First-principles data

ullmannite-type IrSbSe in P213 / r²SCAN+rVV10 / E_f -0.55 eV/atom
Ca6Pd2Ag in P-31m / r²SCAN with the coupling to phonons / Sommerfeld constant from r2SCAN with any spin-orbit coupling correction included 16.41 mJ/(mol K²)